Calculated properties

* In2VPO8 (Amm2), +1.2% biaxial strain in the (001) plane: rev-vdW-DF2 total energy per atom referenced to zero strain 2.264 meV/atom, average in-plane stress (σxx + σyy)/2 (tensile > 0) 2.252 GPa
* PbSe, sheet, +0.5% uniaxial strain in its plane, at right angles to a shortest lattice vector: GFN1-xTB (tight binding) total energy per atom referenced to zero strain 0.123 meV/atom, uniaxial stress (tension positive) 0.185 N/m
* wurtzite ZnSe (P63mc), +2.4% biaxial strain in the (10-10) plane: PET-OMAD-S (machine-learned potential) total energy per atom referenced to zero strain 8.733 meV/atom, average in-plane stress (σxx + σyy)/2 (tensile > 0) 2.534 GPa
* ordered HfS0.75Te0.75Se0.5, two-dimensional crystal, biaxially strained in plane by +2%: PBE total energy per atom referenced to zero strain 6.745 meV/atom, average in-plane stress (tensile positive) 1.230 N/m
* ordered In0.5Al1.5O3 (No. 155), biaxially strained by +2% in the (0001) plane: PET-OMAD-S+D3(BJ) (machine-learned potential) total energy per atom referenced to zero strain 11.34 meV/atom, average in-plane stress (σxx + σyy)/2 (tensile > 0) 9.348 GPa
* cubic In2Ge2O7, biaxially strained by -0.5% in the (110) plane: r2SCAN total energy per atom referenced to zero strain 0.597 meV/atom, average in-plane stress (σxx + σyy)/2 (tensile > 0) -1.845 GPa
* ordered AlP0.75As0.25 (No. 8), biaxially strained by +1.2% in the (001) plane: MACE-MPA-0 (machine-learned potential) total energy per atom referenced to zero strain 2.697 meV/atom, average in-plane stress (σxx + σyy)/2 (tensile > 0) 1.681 GPa
* strontium niobium carbide SrNb2C2 (No. 10), biaxially strained by +2% in the (010) plane: SevenNet-l3i5 (machine-learned potential) total energy per atom referenced to zero strain 9.996 meV/atom, average in-plane stress (σxx + σyy)/2 (tensile > 0) 4.305 GPa
* intermetallic Mn2FeCo (No. 25), uniaxial [001] strain of -1%: MEAM (force field) total energy per atom referenced to zero strain 0.529 meV/atom, uniaxial stress (tension positive) -1.426 GPa
* Rh2O3 (R-3c), +1.6% biaxial strain in the (0001) plane: SevenNet-0+D3(BJ) (machine-learned potential) total energy per atom referenced to zero strain 3.521 meV/atom, average in-plane stress (σxx + σyy)/2 (tensile > 0) 3.121 GPa
* niobium titanium oxide NbTi3O8 (No. 25), under +2.25% shear between [010] and [100]: PBEsol total energy per atom referenced to zero strain 0.583 meV/atom, tangential stress 0.475 GPa
* ScGe2SbTe5 (No. 156), uniaxial [1-100] strain of +1.6%: rev-vdW-DF2 total energy per atom referenced to zero strain 1.296 meV/atom, uniaxial stress (tension positive) 0.860 GPa
* SrPbHf2O6 (Amm2), -0.8% uniaxial strain along [010]: PET-OMat-S+D3(BJ) (machine-learned potential) total energy per atom referenced to zero strain 0.695 meV/atom, uniaxial stress (tension positive) -1.985 GPa
* ordered Mo0.5W0.5O3 (No. 38), biaxially strained by +0.8% in the (001) plane: PET-OMat-S (machine-learned potential) total energy per atom referenced to zero strain 1.730 meV/atom, average in-plane stress (σxx + σyy)/2 (tensile > 0) 2.451 GPa
* ordered Ta0.2Nb0.8C (No. 166), biaxially strained by +3% in the (0001) plane: PBE total energy per atom referenced to zero strain 34.45 meV/atom, average in-plane stress (σxx + σyy)/2 (tensile > 0) 15.79 GPa
* HfZrTi2O8 (I-4), +2.4% biaxial strain in the (001) plane, other dimensions held: PBE (remark: doubtful) total energy per atom referenced to zero strain 18.97 meV/atom
* ordered Sn0.5Si0.5O2 (No. 65), biaxially strained by +2.4% in the (010) plane, cell otherwise fixed: RPBE total energy per atom referenced to zero strain 22.30 meV/atom, average in-plane stress (σxx + σyy)/2 (tensile > 0) 13.22 GPa
* indium antimonide InSb (No. 59), uniaxial [010] strain of -3%: PET-OMAD-S (machine-learned potential) (remark: doubtful) total energy per atom referenced to zero strain 4.072 meV/atom, uniaxial stress (tension positive) -0.013 GPa
* CsCl-type BeNi, biaxially strained by -1.6% in the (001) plane: PET-MAD-S 1.6 (machine-learned potential) total energy per atom referenced to zero strain 3.829 meV/atom, average in-plane stress (σxx + σyy)/2 (tensile > 0) -4.435 GPa
* TiCoNiSi6 (P3m1), +3% shear strain between [0001] and [11-20]: PET-OMat-S (machine-learned potential) total energy per atom referenced to zero strain 3.440 meV/atom, tangential stress 2.603 GPa
* Sn2HfGeSi2N8 (Cm), +1.6% uniaxial strain along [001]: SevenNet-0+D3(BJ) (machine-learned potential) total energy per atom referenced to zero strain 2.372 meV/atom, uniaxial stress (tension positive) 4.230 GPa
* WRu3O8 (P2/m), +4.5% biaxial strain in the (001) plane: PBEsol total energy per atom referenced to zero strain 32.32 meV/atom, average in-plane stress (σxx + σyy)/2 (tensile > 0) 11.36 GPa
* Zr5CuPb3 (P63/mcm), -1% biaxial strain in the (0001) plane: MACE-MPA-0 (machine-learned potential) total energy per atom referenced to zero strain 3.677 meV/atom, average in-plane stress (σxx + σyy)/2 (tensile > 0) -2.665 GPa
* rutile GeO2 (P42/mnm), -2.4% uniaxial strain along [001]: PBEsol total energy per atom referenced to zero strain 7.624 meV/atom, uniaxial stress (tension positive) -10.82 GPa